First-principles data

| Compound | Symmetry | System | Functional | Remark | Result |
|---|---|---|---|---|---|
| low-density amorphous InGaZnO$_4$ (4.75 g/cm³) | - | Ga atom (bonded to 4 O at 1.82 to 1.85 Å), defect-free, melt-quenched sample 6 | r²SCAN with semicore states | such values missed their lab check; a learned potential made the glass | ⁷¹Ga C_Q 11.4 MHz |
| orthorhombic TaNi$_3$ | Pmmn, #59 | r²SCAN geometry, a < c < b setting | HSE06 | - | specific Sharvin conductance, (001) plane 0.324 ×10¹⁵ S/m²; specific Sharvin conductance, (100) plane 0.611 ×10¹⁵ S/m²; specific Sharvin conductance, (010) plane 0.691 ×10¹⁵ S/m²; specific Sharvin conductance, (110) plane 0.592 ×10¹⁵ S/m²; specific Sharvin conductance, (101) plane 0.516 ×10¹⁵ S/m²; specific Sharvin conductance, (011) plane 0.536 ×10¹⁵ S/m² |
| Al(C$_2$H$_5$)Cl$_2$(ads) → Al(C$_2$H$_5$)Cl(ads) + Cl(ads) on Al-terminated Al$_3$Ti(110) | - | - | optB88-vdW//rev-vdW-DF2 | the same calculation in rev-vdW-DF2 missed its lab check; the top lies below the separated reactants or products | intrinsic activation energy of the surface step, from the adsorbed reactant 0.21 eV; transition-state energy relative to the gas-phase reactant -1.61 eV |
| gas-phase dissociation SiMe3(OiPr)⁺ → SiMe3⁺ + OiPr | - | - | ωB97M-V//ωB97X-D3(BJ) | not checked against measurements | 0 K dissociation energy 2.13 eV |
| tetragonal CaPd$_2$Si$_2$ | I4/mmm, #139 | geometry optimized at the r²SCAN level | r²SCAN + spin-orbit coupling | - | Fermi velocity averaged over the Fermi surface 6.40 ×10⁵ m/s |
| a 2-atom Ti cluster on α-cristobalite SiO2(101) with 4.9 F per nm² | - | lowest form found, unreacted with the surface | HSE06+D3(BJ)//r²SCAN+rVV10 | the same calculation in r2SCAN+rVV10 missed its lab check; rests on an intact structure that is metastable against reacting with the surface; the flat form isn't level | energy gain per atom on clustering of isolated adatoms (positive if clustering is favourable) 1.24 eV; ΔE for detaching one adatom to infinite separation on the surface 2.48 eV; binding energy per atom relative to free atoms (positive = bound) 1.61 eV |
| gas-phase reaction ReCp(CO)2(PH3) → ReCp(CO)2 + PH3 | - | - | ωB97M(2)//PBE0-D3(BJ) | not checked against measurements | bond-breaking enthalpy at 298 K 244.4 kJ/mol |
| SiO$_2$ film on (11$\bar{2}$0)-oriented 4H-SiC | - | O atom (bonded to 2 Si at 1.65 to 1.68 Å with an angle of 121°; 4.9 Å from the defect's centre; 0.7 Å into the amorphous SiO2 from the interface) at an O vacancy (charge 0; 0.6 Å into the amorphous SiO2 from the interface) in a stack | HSE06 | one small model of the interface | q$_{IAO}$(O) in the ground state -0.88 e |
| splitting of Al(CH$_2$CHCH$_2$)(CH$_3$)$_2$* into Al(CH$_2$CHCH$_2$)(CH$_3$)* + CH$_3$* on the mixed aluminum/cobalt-terminated CoAl(110) surface | - | - | r²SCAN+rVV10//rev-vdW-DF2 | the same calculation in rev-vdW-DF2 missed its lab check; the path may not begin at the reactant's pose; the slab's lower magnetic state isn't used | transition-state energy relative to the gas-phase reactant -2.73 eV |
| gas-phase reaction TaCl2 → TaCl + Cl | - | - | r²SCAN-D4//PBE0-D3(BJ) | a ground state's spin is unsure; spin-orbit coupling is treated only roughly | bond-breaking enthalpy at 298 K 535.5 kJ/mol |
| Ta(NMe2)5 adsorbed on bare C54-TiSi2(001) | - | coverage 0.64 per nm², reacted: split into TaC8H24N4 (on Si and Ti) and C2H6N (on Ti), 1 Ta-N bond opened | r²SCAN+rVV10 | not checked against measurements; the thin slab distorts; the surface is metastable, as it has a lower form; other products may be lower | reaction energy for chemisorption from the gas, with reaction at the surface (negative = exothermic) -3.61 eV |
| gas-phase reaction Mo(CO)5 + Si(NH2)(OSiH3)3 → MoH(NHSi(OSiH3)3)(CO)5 | - | second reactant: a molecular model of an amino group on oxide; surface modeled: silicon oxynitride | ωB97X-D3(BJ) | - | entropy change from separated reactants to the transition state on the singlet potential energy surface at 298 K and 1 bar -192.7 J/(mol K); zero-point energy correction to the activation enthalpy from separated reactants (singlet pathway) -10.0 kJ/mol |
| tetragonal (P42/nmc) ZrO2 with Sc on 12.5% of the cation sites and compensating vacancies on 3.12% of the O sites | - | stress-free, one quasi-random Zr28Sc4O62 cell | HSE06 | not checked against measurements | theoretical VBM–CBM gap (counting any defect levels) 5.60 eV |
| aqueous-phase B–O bond scission by H2O in the BF$_2$–OSi(OH)$_3$ cluster model of borosilicate glass | - | associative route in pure H₂O, 3 explicit waters in addition to the reactants | ωB97M-V/SMD//B3LYP-D4 | this method missed its lab check; no saddle was found, so a constrained structure stands in for it | electronic energy of transition state 1 (boron–oxygen bond formation) referenced to the infinitely separated reactants -45.6 kJ/mol |
| wurtzite Ga$_{0.75}$Sc$_{0.25}$N with 8.33% La on the cation sublattice | - | zero stress, one Ga$_{32}$Sc$_{12}$La$_4$N$_{48}$ special quasirandom structure (SQS) | r²SCAN+rVV10 | not checked against measurements | lattice constant a 3.340 angstrom; c-axis lattice parameter 5.245 angstrom |
| non-crystalline Ga$_2$O$_3$ | - | O atom (bonded to 3 Ga; 3.48 Å from the defect) at an O vacancy holding one H (charge +1; as H on metal; the missing O was bonded to 3 Ga; nearest metals Ga at 1.7 Å, Ga at 1.9 Å, Ga at 2.5 Å, Ga at 3.1 Å and Ga at 3.5 Å) | LAK on r²SCAN geometries | such values missed their lab check; a learned potential made the glass | ¹⁷O C_Q 5.43 MHz |
| the reaction CH3CCH* → CH3CC* + H* on Si-terminated hexagonal MoSi2(10-11) | - | - | rev-vdW-DF2 | a much lower path may exist | carbon-hydrogen distance in the activated complex (bond being broken) 1.63 angstrom; transition-state imaginary-mode wavenumber with immobile slab atoms, sign dropped 814 cm⁻¹; Q$_{ads}$^TS (Bader, net) -1.96 e; ΔZPE‡ (forward) -0.18 eV |
| NH$_2$* on Al-terminated γ-TiAl(110) | - | in-plane cell area 1.37 nm² | rev-vdW-DF2 | at best metastable in rev-vdW-DF2; a forced packing, past saturation | work function Φ at 17.5 nm⁻² 2.41 eV; adsorbate Bader charge, averaged over the adlayer, at 17.5 adsorbates/nm² -0.85 e |
| the reaction SiHCl* → SiCl* + H* on Ru(0001) | - | - | rev-vdW-DF2 | not checked against measurements | surface reaction energy ΔE, each adsorbate in its own cell -0.35 eV |
| amorphous multicomponent oxide with In, Ga and Zn cations in a mole ratio of 2:2:1 | - | O atom (bonded to 3 In; 3.09 Å from the defect) at interstitial H (charge -1; as a hydroxyl; nearest metals Zn at 2.5 Å, In at 2.6 Å, In at 2.6 Å, Zn at 2.9 Å and Ga at 3.0 Å) | r2SCAN | not checked against measurements; a learned potential made the glass; metals trap two of the electrons, and in HSE06 such forms are almost never as stable as charge +1; includes a lasting rearrangement of the glass; without the cell's charged background, about 0.2 eV higher per unit of positive charge; with the core hole its sign may differ | initial-state O 1s core-level binding energy shift relative to the O average in the defect-free film -0.52 eV; O 1s BE shift (initial state only, same atom, defective minus pristine) -0.30 eV |
| wurtzite ZnO | P6$_3$mc, #186 | vacancy on the O sublattice adjacent to a N dopant on an O site, most stable configuration of each charge state | HSE06 | not checked against measurements | change in defect formation energy at -1.5% volumetric strain under hydrostatic deformation, charge state -1, Fermi level at the VBM -98 meV; change in defect formation energy at +1.5% volumetric strain under hydrostatic deformation, charge state -1, Fermi level at the VBM 73 meV; formation energy at -2% (001) biaxial strain relative to the unstrained crystal, charge state -1, Fermi level at the valence band maximum -205 meV; formation energy at +2% (001) biaxial strain relative to the unstrained crystal, charge state -1, Fermi level at the valence band maximum 130 meV; strain-induced shift in formation energy for the lowest-energy defect orientation, uniaxial stress along [100], -1% strain, q = -1, E$_F$ = E$_{VBM}$ -48 meV; strain-induced shift in formation energy for the lowest-energy defect orientation, uniaxial stress along [100], +1% strain, q = -1, E$_F$ = E$_{VBM}$ 5 meV |
| corundum (Al$_2$O$_3$) | - | P dopant on an O site, charge 0, spin 1/2, about C2 symmetry, nucleus: O with 4 Al at 1.85 to 1.95 Å, 2.95 Å from the atom with the most spin, mean of 2 alike | HSE06 | - | integrated p spin density inside the atomic PAW sphere 0.010 electrons |
| 3C-SiC | F-43m | Cr on Si's site, in its lowest form at each charge | r2SCAN | not checked against measurements | P$_{min}$ (q = +1, E$_F$ at VBM), lowest principal value of the elastic dipole tensor P$_{ij}$ (P > 0 for expansion) 1.5 eV; median eigenvalue of P$_{ij}$ for q = +1 and E$_F$ = E$_v$ (positive = lattice expansion) 1.5 eV; largest eigenvalue of the defect force-dipole tensor at charge +1, with the Fermi level at the valence band edge (positive when the defect expands the lattice) 2.6 eV |
| gaseous TeCl(SH) | - | name: chloro(sulfanyl)tellurium | PBE0-D3(BJ)//ωB97X-D3(BJ) | not checked against measurements | IE_v 8.72 eV; AIE 8.51 eV; EA_v 0.64 eV; adiabatic electron affinity E$_{ea}$ 2.03 eV; vertical electron detachment energy of the anion 3.35 eV |